Simulation summary

Crystal & System & Theory & Surface energy per unit area [J m⁻²] \\
\hline
orthorhombic LaYO3 & (001) surface plane & r2SCAN meta-GGA & 1.2 \\